Calculated properties

amorphous MoO3 slab with a surface OH density of 4.1 per nm², modeling the native oxide on molybdenum, reaction O-H* + Ru(EtCp)2 → O-Ru(EtCp)* + EtCpH (Ru(EtCp)2 = bis(ethylcyclopentadienyl)ruthenium) at a full inhibitor layer of pyridine (bound by pyridine → C5H4N* + H*; 2.0 per nm²), 10 Pa gas pressure, 1.46 nm² cell
functional: transition-state theory on r2SCAN+rVV10
remark: not checked against measurements; a structure isn't fully relaxed; one patch of a glass that a learned potential made; with estimated vibrations
Arrhenius activation energy of the gaseous product's desorption step, 250 °C: 1.04 eV
log10 of the pre-exponential factor for product desorption in s⁻¹ at 250 °C: 18.7
log10 of the rate coefficient for desorption of the gaseous product in s⁻¹ at 250 °C: 8.7

bare Cu(111) surface, reaction [C4H9S]* + HfCp(OMe)3 → OMe* + [C4H9S]Hf(C5H5)(OMe)2 (HfCp(OMe)3 = (cyclopentadienyl)trimethoxohafnium) at a full inhibitor layer of butanethiol (bound by BuSH → C4H9S* + ½ H2; 6.1 per nm²), less one molecule per cell,, 1.48 nm² supercell
functional: optB88-vdW//r2SCAN+rVV10
remark: not checked against measurements; from a constrained structure, not a true saddle
transition-state energy relative to the separated reactants: 2.37 eV
activation energy Ea referenced to the adsorbed state: 3.42 eV

Si0.5Ge0.5(100) with OH on each dimer's Si and H on its Ge, on alternate sides of the row, reaction Ge-H* + Ru(EtCp)2 → Ge-Ru(EtCp)* + EtCpH (Ru(EtCp)2 = bis(ethylcyclopentadienyl)ruthenium) at a full inhibitor layer of (dimethylamino)trimethylsilane (bound by SiMe3(NMe2) + H* → SiC3H9* + C2H7N; 3.3 per nm²), less one molecule per cell,, 10 Pa gas pressure, 1.22 nm² cell
functional: transition-state theory on HSE06-D3(BJ)//r2SCAN+rVV10
remark: not checked against measurements; a higher saddle may lie on the way; from a constrained structure, not a true saddle; one random arrangement of the alloy; the separated products may be too high; with estimated vibrations
log10 of the net rate per site in s⁻¹ at 150 °C, for this reaction in the absence of competing ones: -35.0
log10 of the net rate per site in s⁻¹ at 250 °C, for this reaction in the absence of competing ones: -28.5
log10 of the net rate per site in s⁻¹ at 350 °C, for this reaction in the absence of competing ones: -24.0

non-crystalline RuO2 skin on Ru(0001) carrying 3.8 OH groups per nm² (native oxide of ruthenium, modelled), tricarbonyl(trimethylenemethane)ruthenium adsorbed on a full inhibitor layer of butylphosphonic acid (bound by BuPO3H2 + OH* → PC4H10O3* + H2O; 3.8 per nm²), less one molecule per cell,, 10 Pa gas pressure, 1.57 nm² cell
functional: transition-state theory on r2SCAN+rVV10
remark: not checked against measurements; its electronic state is in doubt; one patch of a glass that a learned potential made; the reference layer relaxed to a lower form; with estimated vibrations
common logarithm of the fraction of sites occupied by the intact molecule at equilibrium at 250 °C, disregarding reactions: -8.8

bare W(110) surface, tricarbonyl(cycloheptatriene)molybdenum adsorbed on a full inhibitor layer of ethanol (bound by EtOH → C2H5O* + ½ H2; 6.7 per nm²), 10 Pa gas pressure, 1.48 nm² cell
functional: transition-state theory on optB88-vdW//r2SCAN+rVV10
remark: not checked against measurements; with estimated vibrations
common logarithm of the fraction of sites occupied by the intact molecule at equilibrium at 250 °C, disregarding reactions: -7.7

amorphous HfO2 with 6.7×10¹⁴ OH/cm², reaction [C2H3O2]* + HfCpCl3 → Cl* + [C2H3O2]Hf(C5H5)Cl2* (HfCpCl3 = trichloro(cyclopentadienyl)hafnium) at a full inhibitor layer of acetic acid (bound by AcOH + OH* → C2H3O2* + H2O; 6.7 per nm²), less one molecule per cell,, 10 Pa gas pressure, 1.19 nm² cell
functional: transition-state theory on optB88-vdW//r2SCAN+rVV10
remark: not checked against measurements; an unconfirmed saddle; one patch of a glass that a learned potential made; other bonds change too; the product can fall back, so it assumes a further step that takes 1 s; with estimated vibrations
log10 of the net rate per site in s⁻¹ at 150 °C, for this reaction in the absence of competing ones: -10.7
log10 of the net rate per site in s⁻¹ at 250 °C, for this reaction in the absence of competing ones: -11.1
log10 of the net rate per site in s⁻¹ at 350 °C, for this reaction in the absence of competing ones: -11.7

clean NiAl(110) surface, reaction Hf(NMe2)4 → C8H23HfN4* + H* (by C-H scission; Hf(NMe2)4 = tetrakis(dimethylamido)hafnium) at a full inhibitor layer of butanethiol (bound by BuSH → C4H9S* + ½ H2; 6.5 per nm²), 0.92 nm² supercell
functional: r2SCAN+rVV10
remark: not checked against measurements; a surface atom is drawn up, over an unknown barrier; from a constrained structure, not a true saddle; the inhibitors move aside, over an unknown barrier
transition-state energy relative to the separated reactants: 6.32 eV
increase in TS energy caused by the inhibitor, relative to the uninhibited surface, each at its best site: 7.81 eV

bare Ru(0001) surface, reaction HfCl4 → HfCl3* + Cl* at a full inhibitor layer of (dimethylamino)dimethyl(3,3,3-trifluoropropyl)silane (bound by SiMe2(C2H4CF3)(NMe2) → SiC7H15NF3* + ½ H2; 1.9 per nm²), less one molecule per cell,, 1.57 nm² supercell
functional: r2SCAN+rVV10
remark: an unconfirmed saddle; the inhibitors move aside, over an unknown barrier
transition-state Bader charge of the reacting Hf atom: 1.98 e
transition-state Bader charge of the reacting Cl atom: -0.52 e

bare Rh(111) surface, reaction HfCl4 → HfCl3* + Cl* at a full inhibitor layer of butanethiol (bound by BuSH → C4H9S* + ½ H2; 7.0 per nm²), less one molecule per cell,, 10 Pa gas pressure, 0.99 nm² cell
functional: transition-state theory on r2SCAN+rVV10
remark: not checked against measurements; from a constrained structure, not a true saddle; r2SCAN+rVV10's magnetism here may be an artefact; the final products' energy is unknown; the inhibitors move aside, over an unknown barrier; the reference layer relaxed to a lower form; the top may be a constrained point on the way into the layer; with estimated vibrations
log10 of the net rate per site in s⁻¹ at 150 °C, for this reaction in the absence of competing ones: -32.6
log10 of the net rate per site in s⁻¹ at 250 °C, for this reaction in the absence of competing ones: -26.4
log10 of the net rate per site in s⁻¹ at 350 °C, for this reaction in the absence of competing ones: -22.2

amorphous SiO2 with 4.1×10¹⁴ OH/cm², reaction O-[C3H9Si]* + AlHMe2 → O-AlHMe* + [C3H9Si]Me (AlHMe2 = hydridodimethylaluminium) at a full inhibitor layer of (dimethylamino)trimethylsilane (bound by SiMe3(NMe2) + H* → SiC3H9* + C2H7N; 2.8 per nm²), 10 Pa gas pressure, 1.45 nm² cell
functional: transition-state theory on r2SCAN+rVV10
remark: not checked against measurements; one patch of a glass that a learned potential made; the slab has a lower form; with estimated vibrations
log10 of the forward prefactor in s⁻¹ at 250 °C, with the adsorbed state as the initial state: 13.2
log10(k/s⁻¹) from the adsorbed state at 250 °C: 0.0

Co native oxide surface model: wurtzite CoO(0001), 5.7 OH/nm², all bridging, MoCl5 adsorbed on a full inhibitor layer of 3-hexyne (bound by hexyne + H* → C6H11*; 2.8 per nm²), less one molecule per cell,, 1.40 nm² supercell
functional: r2SCAN+rVV10
minimum Cl(molecule)–Co(surface) distance: 2.46 angstrom
minimum Mo(molecule)–O(surface) distance: 2.08 angstrom
vertical distance of the precursor's Mo above the undisturbed layer's highest heavy atom: -2.0 angstrom
net QTAIM (Bader) charge of the adsorbed species: -1.00 e

bare Co(0001) surface, H2O adsorbed on a full inhibitor layer of acetic acid (bound by AcOH → C2H3O2* + ½ H2; 6.8 per nm²), 1.47 nm² supercell
functional: transition-state theory on r2SCAN+rVV10
remark: this method missed its lab check on layers' densities and losses
Arrhenius E_des for intact molecular desorption at 250 °C: 0.54 eV
log10 of the prefactor of molecular desorption in s⁻¹ at 250 °C: 16.5
common logarithm of k_des in s⁻¹ for the molecularly adsorbed species leaving intact at 150 °C: 10.1
common logarithm of k_des in s⁻¹ for the molecularly adsorbed species leaving intact at 250 °C: 11.3
common logarithm of k_des in s⁻¹ for the molecularly adsorbed species leaving intact at 350 °C: 12.1
common logarithm of k_des in s⁻¹ for the molecularly adsorbed species leaving intact at 450 °C: 12.7

amorphous WO3 with an OH density of 4.1 nm⁻², as a model of native W oxide, reaction [C2H5O]* + MoCl5 → Cl* + [C2H5O]MoCl4 at a full inhibitor layer of ethanol (bound by EtOH + OH* → C2H5O* + H2O; 3.4 per nm²), 10 Pa gas pressure, 1.46 nm² cell
functional: transition-state theory on r2SCAN+rVV10
remark: not checked against measurements; a higher saddle may lie on the way; an unconfirmed saddle; one patch of a glass that a learned potential made; with estimated vibrations
log10 of the forward prefactor in s⁻¹ at 400 °C, with the adsorbed state as the initial state: 13.2
log10(k/s⁻¹) from the adsorbed state at 400 °C: -1.7

Si(100)-(2×1), with one H on each dimer atom, carrying the product of Si-H* + Ru(dmpd)2 → Si-Ru(dmpd)* + Hdmpd (with further changes of bonds), reaction RuH(dmpd)* + H2 → RuH2* + Hdmpd, 10 Pa gas pressure, 1.18 nm² cell
functional: transition-state theory on r2SCAN+rVV10
remark: not checked against measurements; a higher saddle may lie on the way; includes a rearrangement of the surface; other bonds change too; the precursor's own reaction is doubtful; the product can fall back, so it assumes a further step that takes 1 s
log10 of the net rate per site in s⁻¹ at 150 °C, for this reaction in the absence of competing ones: -11.4
log10 of the net rate per site in s⁻¹ at 250 °C, for this reaction in the absence of competing ones: -7.8
log10 of the net rate per site in s⁻¹ at 350 °C, for this reaction in the absence of competing ones: -5.1
log10 of the net rate per site in s⁻¹ at 450 °C, for this reaction in the absence of competing ones: -3.3

bare TiN(100), reaction ZnEt2 → ZnEt* + Et* (ZnEt2 = diethylzinc) at a full inhibitor layer of aniline (bound by aniline → C6H6N* + ½ H2; 4.5 per nm²), 1.78 nm² cell, gas at 10 Pa
functional: transition-state theory on optB88-vdW//r2SCAN+rVV10
remark: not checked against measurements; with estimated vibrations
log10(k/s⁻¹) from the adsorbed state at 250 °C: -6.8

amorphous Al2O3 with 7.2 OH per nm², reaction O-H* + SiMe3(NMe2) → O-SiMe3* + HNMe2 (SiMe3(NMe2) = (dimethylamino)trimethylsilane), 1.11 nm² cell
functional: ωB97M-V//r2SCAN+rVV10
remark: not checked against measurements; one patch of a glass that a learned potential made; the slab has a lower form
adsorbed-product state energy with respect to the isolated reactants: -1.88 eV
product desorption energy: 0.81 eV

clean C54-TiSi2(001) surface, reaction C6H9* + H2O → hexyne + OH* at a full inhibitor layer of 3-hexyne (bound by hexyne → C6H9* + H*; 2.6 per nm²), 10 Pa gas pressure, 1.57 nm² cell
functional: transition-state theory on optB88-vdW//r2SCAN+rVV10
remark: r2SCAN+rVV10 missed its lab check on layers' densities and losses; the slab has a lower form; with estimated vibrations
log10 of the net rate per site in s⁻¹ at 150 °C, for this reaction in the absence of competing ones: -5.3
log10 of the net rate per site in s⁻¹ at 250 °C, for this reaction in the absence of competing ones: -1.4
log10 of the net rate per site in s⁻¹ at 350 °C, for this reaction in the absence of competing ones: 0.0
log10 of the net rate per site in s⁻¹ at 450 °C, for this reaction in the absence of competing ones: 0.4

hydroxylated hexagonal La2O3(0001), with 10.0 OH per nm², reaction [C4H9S]* + Hf(NMe2)4 → NMe2* + [C4H9S]Hf(NMe2)3 (Hf(NMe2)4 = tetrakis(dimethylamido)hafnium) at a full inhibitor layer of butanethiol (bound by BuSH + OH* → C4H9S* + H2O; 5.8 per nm²), less one molecule per cell,, 1.20 nm² cell, gas at 10 Pa
functional: transition-state theory on r2SCAN+rVV10
remark: not checked against measurements; from a constrained structure, not a true saddle; other bonds change too; the slab has a lower form; the surface has many forms, and lower ones may exist; with estimated vibrations
Arrhenius activation energy of the surface reaction starting from the adsorbed state at 250 °C: 4.06 eV
log10 of the forward prefactor in s⁻¹ at 250 °C, with the adsorbed state as the initial state: 7.2
log10(k/s⁻¹) from the adsorbed state at 250 °C: -31.9
log10 of the reaction probability per surface collision at 250 °C: -44.9

amorphous Ta2O5 with 4.7×10¹⁴ OH/cm², reaction MoCl5 → MoCl4* + Cl* at a full inhibitor layer of trimethoxy(propyl)silane (bound by Si(nPr)(OMe)3 + H* → SiC5H13O2* + CH4O; 1.6 per nm²), 1.27 nm² supercell
functional: HSE06-D3(BJ)//r2SCAN+rVV10
remark: not checked against measurements; in the adsorbed product the ligand only bridges to the surface; one patch of a glass that a learned potential made; the slab has a lower form
adsorbed-product state energy with respect to the isolated reactants: -1.29 eV

bare Mo(110) surface, MoCl5 adsorbed on a full inhibitor layer of butyltrihydroxysilane (bound by Si(nBu)(OH)3 → SiC4H11O3* + ½ H2; 5.2 per nm²), less one molecule per cell,, 10 Pa gas pressure, 1.54 nm² cell
functional: transition-state theory on r2SCAN+rVV10
remark: not checked against measurements; each molecule is taken to wait as the bound ion; the adsorbed precursor is ionized, so this holds only at about one per cell; the reference layer relaxed to a lower form; with estimated vibrations
common logarithm of the fraction of sites occupied by the intact molecule at equilibrium at 400 °C, disregarding reactions: 0.0

amorphous MoO3 with 4.1 OH per nm² (a model of molybdenum's native oxide) versus amorphous SiO2 with 4.1 OH per nm², initial uptake of bis(cyclopentadienyl)ruthenium with no inhibitor, precursor at 10 Pa
functional: transition-state theory on HSE06-D3(BJ)//r2SCAN+rVV10 (no better than guessing on published processes)
remark: r2SCAN+rVV10 missed its lab check on sticking probabilities; first steps on ideal surfaces, not a film's selectivity; one patch of a glass that a learned potential made; the limits are for a further step that takes 1 s or no time; the slab has a lower form; this approach missed its lab check on selectivity; uptake on oxidised Mo is rough
log₁₀ of uptake rate on oxidized Mo over SiO2 (lower limit, 150 °C): 6.6
log₁₀ of uptake rate on oxidized Mo over SiO2 (lower limit, 250 °C): 4.5
upper limit of log10 of the uptake rate on oxidised Mo over that on SiO2 at 150 °C: 18.2
upper limit of log10 of the uptake rate on oxidised Mo over that on SiO2 at 250 °C: 14.7

a-Si3N4 surface bearing 4.3 NH2 groups and 4.3 NH groups per nm², reaction [C6H5O]* + MoCl5 → Cl* + [C6H5O]MoCl4 at a full inhibitor layer of phenol (bound by phenol → C6H5O* + H*; 1.7 per nm²), 10 Pa gas pressure, 1.16 nm² cell
functional: transition-state theory on rev-vdW-DF2//r2SCAN+rVV10
remark: not checked against measurements; from a constrained structure, not a true saddle; its edge-sharing tetrahedra may be unusually reactive; one patch of a glass that a learned potential made; the slab has a lower form; with estimated vibrations
log10 of the net rate per site in s⁻¹ at 250 °C, for this reaction in the absence of competing ones: -6.8
log10 of the net rate per site in s⁻¹ at 400 °C, for this reaction in the absence of competing ones: -5.7
log10 of the net rate per site in s⁻¹ at 550 °C, for this reaction in the absence of competing ones: -5.1